PBE run on InAlO3 (R-3, no. 148) finished: mass density = 5.792 g/cm³, average nearest-neighbor distance = 1.956 Å, cell length a = 5.154 Å, unit-cell edge length c = 14.19 Å, ⟨d⟩ from the In site to its 6 NNs = 2.222 Å
r2SCAN run on MgAl2TiO6 (P4/mmm, no. 123) finished: mass density = 3.983 g/cm³, average nearest-neighbor distance = 1.934 Å, cell length a = 3.576 Å, unit-cell edge length c = 7.241 Å, ⟨d⟩ from the Mg site to its 12 NNs = 2.637 Å
PBEsol run on Hg2SeTe (R3m, no. 160) finished: mass density = 7.942 g/cm³, average nearest-neighbor distance = 2.701 Å, cell length a = 4.480 Å, unit-cell edge length c = 21.93 Å, ⟨d⟩ from the Hg site to its 4 NNs = 2.744 Å
PBEsol run on ScGaAl2O6 (R3, no. 146) finished: mass density = 4.636 g/cm³, average nearest-neighbor distance = 1.899 Å, cell length a = 4.979 Å, unit-cell edge length c = 13.24 Å, ⟨d⟩ from the Ga site to its 6 NNs = 2.013 Å
rev-vdW-DF2 run on Pb5C4Ge (R3m, no. 160) finished: mass density = 8.978 g/cm³, average nearest-neighbor distance = 2.356 Å, cell length a = 3.860 Å, unit-cell edge length c = 49.73 Å, avg. 1NN shell distance (Pb site) = 2.340 Å
rev-vdW-DF2 run on InP2N3 (P6/mmm) finished: mass density = 4.607 g/cm³, average nearest-neighbor distance = 1.809 Å, cell length a = 5.585 Å, unit-cell edge length c = 2.919 Å, ⟨d⟩ from the P site to its 3 NNs = 1.612 Å
PBEsol run on Zr4In2BO (P-3m1, no. 164) finished: mass density = 7.104 g/cm³, average nearest-neighbor distance = 2.501 Å, cell length a = 3.392 Å, unit-cell edge length c = 14.57 Å, ⟨d⟩ from the Zr site to its 3 NNs = 2.306 Å
PBEsol run on CdZnTe2 (R3m, no. 160) finished: mass density = 5.846 g/cm³, average nearest-neighbor distance = 2.670 Å, cell length a = 4.420 Å, unit-cell edge length c = 21.80 Å, ⟨d⟩ from the Cd site to its 4 NNs = 2.770 Å
PBE run on GeGaSbTe4 (I-4m2) finished: mass density = 5.986 g/cm³, average nearest-neighbor distance = 2.853 Å, cell length a = 6.044 Å, unit-cell edge length c = 11.76 Å, ⟨d⟩ from the Ga site to its 6 NNs = 2.943 Å
r2SCAN run on ZrScInC (P-6m2) finished: mass density = 5.908 g/cm³, average nearest-neighbor distance = 2.519 Å, cell length a = 3.362 Å, unit-cell edge length c = 15.11 Å, ⟨d⟩ from the Sc site to its 3 NNs = 2.337 Å
r2SCAN run on PbSnSSe (P4/mmm) finished: mass density = 6.707 g/cm³, average nearest-neighbor distance = 2.998 Å, cell length a = 4.240 Å, unit-cell edge length c = 6.019 Å, ⟨d⟩ from the Sn site to its 6 NNs = 3.002 Å
PBEsol run on Pd4GeSi3 (R3, no. 146) finished: mass density = 8.417 g/cm³, average nearest-neighbor distance = 2.546 Å, cell length a = 6.793 Å, unit-cell edge length c = 8.628 Å, ⟨d⟩ from the Pd site to its 13 NNs = 2.791 Å